GGA-PBEsol run on Nb, thin (111)-oriented layer, around 8 angstroms thick, outermost niobium swapped out for tantalum finished: work function = 3.91 eV